First-principles data

We ran MACE-MPA-0+D3(BJ) (machine-learned potential) on trigonal Se (ε_[0001] = +1%, uniaxial) (remark: doubtful: it relaxed to a cell whose proportions differ from the given one's by over 8%) and found that its energy relative to the unstrained cell is 0.268 meV/atom and its uniaxial stress, positive in tension is 0.300 GPa.